Relaxed structures from a DFT study of Ga on Hf's site near the interface of amorphous HfO2 on amorphous InGa3Zn2O8

They can include metastable forms and reference structures, such as a clean host or a free molecule. Learned potentials proposed many of the starting structures, and made any amorphous part.

A periodic cell (Ga61Hf79In20O320Zn40, charge -1), relaxed in HSE06:
520
Lattice="11 11 0 -11 11 0 0 0 25.96" pbc="T T T"
O 6.26 8.402 0.031
O 5.124 14.432 0.017
Ga 0.829 4.79 0.139
Ga 0.782 15.957 0.165
O 0.687 1.334 0.406
O 0.602 12.367 0.38
Ga -9.227 9.4 0.517
Ga 1.763 9.317 0.553
O -6.655 11.054 0.642
O 4.485 5.728 0.717
O 4.148 10.962 0.709
O 4.392 16.978 0.698
O 0.513 7.982 0.784
O 0.565 19.039 0.772
O -0.762 5.783 0.911
O 3.403 8.428 0.911
O -7.557 8.58 0.889
O -0.793 16.929 0.944
Zn -6.255 12.945 1.005
Zn 4.667 12.853 1.041
In -1.256 2.373 1.077
In -1.287 13.469 1.103
O -3.291 9.992 1.291
O 7.516 10.019 1.47
O 1.79 5.46 1.639
O -3.869 5.742 1.571
Zn -3.97 7.859 1.7
Zn -3.729 11.866 1.706
Zn 7.204 11.903 1.697
O 1.765 16.506 1.675
O -3.86 16.886 1.722
Zn 7.005 8 1.841
In -1.263 9.805 1.824
Zn 5.59 15.438 1.849
In 9.655 9.832 1.88
O 0.947 10.332 1.917
O -9.975 10.358 1.945
Ga -6.51 9.804 2.067
Ga 4.409 9.755 2.142
Ga 1.334 12.266 2.147
O -4.797 13.652 2.143
Zn -5.331 15.606 2.086
Ga 0.463 6.711 2.226
Ga -9.605 12.276 2.158
O -7.858 13.027 2.211
O 3.064 12.995 2.244
O 6.201 13.473 2.249
O -2.043 7.747 2.285
Ga 0.483 17.802 2.258
O 0.571 3.006 2.405
In 3.405 6.747 2.433
O 0.526 14.005 2.414
In 3.44 17.792 2.422
O -2.046 18.803 2.397
O -2.117 3.678 2.519
Ga -2.175 5.555 2.455
O -1.691 11.88 2.478
O 9.381 11.853 2.496
O -2.126 14.766 2.547
Ga -2.137 16.657 2.535
Zn 2.572 3.835 2.708
Zn 2.558 14.841 2.668
O -5.782 8.085 2.836
O 5.143 8.048 2.883
O -5.227 11.065 2.983
O 1.644 7.794 3.139
O 5.598 10.994 3.08
O 1.708 18.855 3.141
O 4.201 15.883 3.287
O 4.18 4.916 3.376
O -0.481 5.77 3.52
O 3.206 10.117 3.489
O -7.655 10.179 3.468
O -0.432 16.814 3.544
Zn -3.474 13.92 3.608
Zn 7.528 13.873 3.627
Ga 1.4 9.597 3.727
Ga -9.488 9.659 3.713
Zn -6.947 12.015 3.716
Zn 3.954 11.966 3.748
Ga 0.105 4.054 3.874
Ga 0.124 15.084 3.884
O -0.749 9.601 3.955
O -0.744 20.633 4.007
O -9.84 11.732 4.096
O 1.101 11.722 4.081
O -2.901 6.017 4.214
O -2.833 17.047 4.322
In -1.986 7.896 4.44
Ga -4.266 10.625 4.461
Ga 6.685 10.626 4.471
In -0.958 11.798 4.496
In 10.066 11.773 4.519
In -2.002 18.966 4.527
O 1.838 4.285 4.571
O 1.865 15.282 4.555
Ga 5.378 7.848 4.726
Ga -5.562 7.852 4.678
O -3.917 8.865 4.687
O 7.03 8.859 4.706
O 3.481 17.882 4.845
O 3.431 6.899 4.901
O -0.788 2.949 5.04
O -2.996 11.934 4.958
O 7.999 11.904 4.954
O -0.786 13.972 5.038
O 6.606 14.526 5.136
O -4.406 14.562 5.111
Ga 3.46 16.029 5.097
Ga 3.407 5.054 5.166
O 3.63 12.923 5.327
O -7.331 12.966 5.287
Ga -3.806 5.173 5.533
O 1.537 9.267 5.592
Ga -3.804 16.193 5.571
O 1.607 20.282 5.571
O -5.106 6.431 5.713
O 5.86 6.418 5.738
O -5.156 11.219 5.963
O 5.844 11.219 6.006
In -9.104 12.236 6.02
In 1.847 12.195 6.026
Ga 2.717 8.028 6.138
Ga 2.755 18.999 6.094
Zn -5.953 13.913 6.177
Zn 5.039 13.875 6.172
O -6.441 8.672 6.32
O -1.313 7.864 6.412
O 4.532 8.682 6.356
O -1.288 18.9 6.472
O -0.208 0.313 6.574
O -0.239 11.303 6.555
Zn -0.055 9.298 6.688
Zn 0.014 20.31 6.677
Ga -0.561 3.39 6.801
O 4.034 4.525 6.84
Ga -3.587 12.079 6.76
Ga 7.415 12.079 6.759
Ga -0.572 14.395 6.801
O 4.061 15.527 6.799
Ga -6.277 10.352 7.095
Ga 4.712 10.364 7.131
O -3.056 5.176 7.248
O 1.042 2.628 7.314
O -0.464 5.131 7.3
O 1.007 13.595 7.33
O -0.467 16.136 7.294
O -3.063 16.184 7.285
Zn -5.346 7.236 7.401
Zn 5.641 7.242 7.423
O -7.982 10.992 7.381
O 2.99 10.966 7.389
O -1.918 2.324 7.58
Ga -1.886 6.595 7.606
O -4.697 13.309 7.573
O -1.931 13.326 7.575
O 6.307 13.307 7.584
Ga -1.879 17.601 7.625
O 2.035 7.417 7.728
O 2.053 18.411 7.689
O -2.716 10.759 7.799
O 8.28 10.761 7.808
O -3.606 7.635 8.237
O 7.39 7.64 8.24
Ga 9.89 11.648 8.196
Ga -1.111 11.657 8.192
Zn 0.922 5.883 8.283
Zn 0.93 16.887 8.26
O -5.236 10.376 8.592
O 5.751 10.369 8.632
In -3.317 3.602 8.666
O 0.393 9.789 8.66
In -3.323 14.599 8.676
Ga 4.214 15.67 8.734
O 0.42 20.784 8.661
Ga 4.203 4.668 8.771
O -6.455 6.655 8.879
O 4.542 6.653 8.902
Ga -3.565 9.405 8.853
Ga 7.442 9.406 8.863
Ga -8.8 10.331 8.898
Ga 2.181 10.317 8.91
Zn 1.778 2.652 9.015
Zn 1.785 13.648 9.01
O 3.768 13.885 9.143
O -0.81 6.893 9.2
Zn -5.526 12.513 9.176
Zn 5.467 12.55 9.195
O -7.229 13.873 9.158
O -0.797 17.887 9.211
Ga 2.85 18.384 9.43
Ga 2.848 7.381 9.456
O 6.014 15.639 9.536
O 2.371 5.456 9.604
O -7.547 9.169 9.587
O 3.443 9.168 9.601
O -4.989 15.635 9.56
O 2.372 16.46 9.583
Ga -0.281 8.678 10.011
O -9.04 11.777 9.962
O 1.952 11.769 9.969
O -1.098 11.992 10.024
O 9.901 11.985 10.027
Ga -0.266 19.678 10.009
O -2.052 9.315 10.124
O 8.961 9.307 10.127
O -3.825 13.053 10.093
O 7.177 13.066 10.105
In -4.676 6.638 10.181
In 6.33 6.64 10.19
O -2.132 4.162 10.438
O -2.122 15.153 10.437
O -4.573 8.833 10.482
O 6.439 8.833 10.491
O 1.33 7.821 10.604
O 1.345 18.817 10.598
O 1.117 3.148 10.749
Ga -1.442 5.868 10.674
Ga -6.14 9.872 10.682
Ga 4.873 9.893 10.657
Ga -1.435 16.861 10.678
O -6.165 11.691 10.768
O 4.817 11.716 10.774
O 1.151 14.142 10.762
Ga -2.687 11.942 11.01
Ga 8.314 11.948 11.019
Zn 0.478 11.447 11.121
Zn -10.514 11.452 11.119
O -2.853 6.854 11.165
In -7.671 12.993 11.192
In 3.301 13.005 11.207
O -2.846 17.846 11.171
Ga 1.844 4.794 11.408
Ga 1.861 15.813 11.39
Zn -3.739 14.481 11.556
Zn 7.258 14.488 11.57
O 3.539 4.015 11.699
O -0.016 5.339 11.688
Ga -3.041 8.806 11.673
Ga 7.969 8.81 11.678
O 3.55 15.026 11.697
O -0.005 16.32 11.682
O 0.12 20.607 11.849
O -5.888 6.669 11.874
O 5.095 6.682 11.867
O 0.104 9.608 11.852
In -0.707 3.16 12.035
In -0.697 14.154 12.033
O -3.295 10.69 12.204
O 7.714 10.694 12.213
O -6.464 9.368 12.399
O 4.544 9.388 12.378
Ga 4.726 5.068 12.523
Ga 1.156 8.047 12.491
O -2.614 13.107 12.494
O 8.383 13.114 12.504
Ga 4.74 16.059 12.541
Ga 1.159 19.042 12.489
O 0.008 1.303 12.804
O 2.129 6.334 12.827
O 0.011 12.299 12.809
O 2.131 17.329 12.818
O -8.165 11.939 12.906
O 2.84 11.967 12.941
O -4.765 15.133 12.954
O 6.248 15.13 12.99
Zn -5.279 8.057 13.193
Zn 5.709 8.072 13.184
O 1.295 3.736 13.315
O 1.296 14.724 13.341
O -0.381 7.422 13.41
O -3.374 8.248 13.363
O 7.617 8.242 13.36
O -0.387 18.408 13.389
Zn -0.569 10.425 13.474
Zn -0.563 21.421 13.469
Zn -7.533 10.224 13.64
Zn 3.484 10.236 13.624
O -1.268 4.223 13.807
O -1.268 15.215 13.801
Hf 0.281 5.539 13.872
Hf 0.284 16.531 13.866
Hf 1.59 1.946 14.074
O 2.13 8.635 14.054
Hf -3.551 11.795 14.081
Hf 7.453 11.809 14.1
Hf 1.571 12.944 14.109
O 2.129 19.629 14.059
O 4.336 5.267 14.375
O 4.328 16.253 14.389
Zn -2.045 7.484 14.534
Zn -2.07 18.437 14.512
Hf 3.205 6.945 14.711
O -2.029 10.689 14.725
O 8.977 10.694 14.722
O -5.22 13.036 14.684
O 5.763 13.047 14.728
Hf 3.208 17.945 14.71
O -6.042 7.944 14.977
O 4.94 7.968 14.968
O -10.388 10.83 15.045
Hf -5.214 15.034 15.02
O 0.582 10.84 15.068
Hf 5.777 15.037 15.063
O -4.833 10.619 15.278
O 6.157 10.634 15.277
O -2.506 13.136 15.326
O 8.513 13.143 15.333
O 1.695 5.684 15.372
O -7.919 13.463 15.434
O 1.691 16.7 15.365
O -7.651 10.594 15.547
O 3.352 10.577 15.531
O 3.027 13.438 15.513
O -3.63 5.058 15.627
O -0.887 5.967 15.616
O -3.625 16.065 15.562
O -0.896 16.957 15.603
O 0.432 2.245 15.718
O 0.386 13.243 15.75
Hf -1.806 4.094 15.812
Hf -1.821 15.085 15.802
Hf -1.039 11.867 16.109
Hf 10.003 11.87 16.089
Hf -6.344 12.012 16.084
Hf 4.619 12.013 16.111
O -3.039 18.908 16.135
O -2.993 7.936 16.155
Hf -9.389 9.482 16.184
Hf 1.613 9.485 16.163
Hf -4.8 8.849 16.447
Hf 6.18 8.878 16.442
O 2.728 7.696 16.603
O 2.758 18.705 16.595
O 0.03 8.141 16.717
O 0.041 19.115 16.685
O 0.013 4.142 17.044
O -5.533 14.956 17.01
Hf 1.899 3.077 17.072
Hf 0.721 6.237 17.091
O 5.438 14.939 17.055
O -0.023 15.15 17.067
Hf 0.713 17.215 17.082
Hf 1.828 14.004 17.158
O 10.187 10.375 17.443
O 5.503 7.174 17.529
O -0.873 10.412 17.513
O -5.452 7.132 17.553
O -5.012 12.197 17.597
O 5.908 12.174 17.636
O -2.487 4.241 17.719
O -2.53 15.301 17.7
Hf -1.845 19.511 17.691
Hf -4.089 5.555 17.834
Hf -1.831 8.512 17.761
O -7.432 12.942 17.822
Hf -4.122 16.634 17.793
O -1.419 1.794 17.87
O -3.482 9.699 17.918
O 7.535 9.728 17.896
O -8.808 10.108 17.935
O 2.186 10.145 17.887
O -1.463 12.875 17.873
O 3.481 12.905 17.908
O 2.231 4.878 17.998
O -6.01 9.642 17.966
O 4.987 9.665 17.98
O 2.185 15.833 18.013
Hf -7.242 8.001 18.445
O 1.159 1.888 18.48
Hf 3.709 8.066 18.454
O 1.03 12.798 18.565
O -2.717 6.828 18.669
O -2.729 17.884 18.662
Hf 5.267 13.806 18.822
Hf -5.674 13.855 18.786
Hf -0.844 3.607 18.899
O -0.191 5.75 18.913
Hf -0.931 14.693 18.909
O -0.228 16.802 18.915
O 1.698 18.488 18.939
O 1.687 7.516 18.99
Hf -4.548 10.957 19.212
Hf 10.033 11.335 19.245
Hf -0.883 11.478 19.244
Hf -8.319 11.62 19.238
Hf 6.4 10.905 19.277
Hf 2.666 11.528 19.344
O -4.878 15.772 19.407
O 6.237 15.635 19.474
O -0.841 19.547 19.5
O -0.835 8.42 19.557
O 3.871 17.333 19.637
O 3.871 6.457 19.682
O 6.909 13.043 19.786
O -4.056 13.1 19.794
Hf 1.799 5.61 19.93
O -6.359 11.928 19.924
Hf 1.789 16.642 19.929
O 4.603 11.95 20.009
O -7.698 9.228 20.145
O 3.255 9.423 20.103
O -10.18 10.847 20.111
O -2.577 10.821 20.114
O 0.798 10.79 20.165
O 8.349 10.795 20.156
O -2.143 15.574 20.242
O 0.777 3.879 20.345
O -2.063 4.495 20.25
O 0.738 14.943 20.341
O -1.024 2.018 20.354
Hf -1.507 6.495 20.435
O -6.76 14.469 20.418
Hf -1.54 17.561 20.436
Hf 0.989 19.819 20.412
Hf 0.997 8.778 20.528
O -1.133 13.13 20.468
O 4.226 14.481 20.48
O -4.786 9.807 20.964
O 6.13 9.784 20.991
O -8.588 12.629 21.081
O 2.339 12.675 21.148
Hf 4.761 5.358 21.2
Hf 7.5 14.386 21.158
O 0.435 17.891 21.233
O 0.436 6.784 21.263
O -2.897 7.711 21.316
Hf -3.382 14.306 21.276
Hf 4.687 16.363 21.281
O -2.909 18.774 21.321
Hf 0.578 2.2 21.517
Hf 0.532 13.35 21.582
O 2.683 5.613 21.748
Hf -6.515 9.146 21.83
Hf -2.783 9.651 21.816
O 2.653 16.776 21.778
Hf 4.392 9.101 21.876
O -0.648 9.495 21.946
Hf 8.289 9.731 21.93
O -0.668 20.606 21.941
O -4.403 4.983 22.006
O 5.318 7.228 22.027
O -5.701 7.253 21.981
Hf -6.773 13.067 21.994
O -4.342 15.952 21.974
Hf 4.173 13.058 22.053
O 2.281 8.453 22.171
O 2.01 19.801 22.293
O -1.864 5.73 22.446
O -1.84 16.768 22.404
O -6.717 11.046 22.491
O -4.762 13.197 22.488
O 6.195 13.222 22.473
O 4.172 11.014 22.555
O -2.224 2.812 22.66
O -6.743 15.01 22.894
Hf -3.725 17.74 22.917
Hf -3.74 6.716 22.951
O -2.323 13.906 22.95
O 4.176 15.005 22.958
O 0.465 3.362 23.124
Hf 1.628 6.77 23.075
Hf 1.537 17.883 23.121
O 0.582 0.806 23.165
O 0.427 14.54 23.151
O 0.445 11.979 23.252
Ga 0.701 20.957 23.287
O -3.721 8.737 23.486
O -2.239 10.77 23.5
O 8.22 11.103 23.461
O 7.415 8.715 23.589
Hf -1.338 4.314 23.77
Hf -0.248 10.15 23.782
O -6.681 9.006 23.945
Hf -1.409 15.497 23.917
O 0.296 8.157 23.953
O 4.317 8.964 24.026
O -7.799 12.741 24.001
O 3.138 12.758 24.105
Hf 7.421 12.858 24.082
O 0.291 19.311 24.052
O 3.091 6.373 24.412
Hf -3.891 13.251 24.401
O 3.039 17.521 24.389
O 0.287 5.74 24.468
O -5.25 6.029 24.452
O 5.79 6.005 24.462
Hf -6.962 10.929 24.54
O 0.267 16.881 24.477
Hf 1.27 2.093 24.649
Hf 3.888 10.895 24.594
O -4.872 11.341 24.636
O -2.558 6.492 24.73
Hf 1.222 13.268 24.689
O -2.478 17.433 24.674
O -3 3.743 24.822
Hf 4.114 4.493 24.788
O 5.952 11.43 24.803
Hf 4.035 15.619 24.841
O 1.849 10.238 24.939
O -8.979 10.312 24.898
Hf -3.443 10 25.144
O -3.004 14.936 25.109
Hf 7.448 9.99 25.245
Hf -6.363 7.554 25.336
O 2.304 3.793 25.429
Hf -0.845 7.305 25.37
Hf 4.621 7.469 25.351
O -5.599 14.021 25.392
O 2.221 14.941 25.434
Hf -0.906 18.498 25.416
O -0.367 3.436 25.487
O -1.371 9.388 25.508
O -0.382 14.566 25.548
Zn -3.835 5.245 25.677
Zn -3.83 16.516 25.816
O -1.652 20.332 25.752
O -4.707 8.468 25.938
O 8.224 12.214 25.921
O -2.792 12.31 25.879
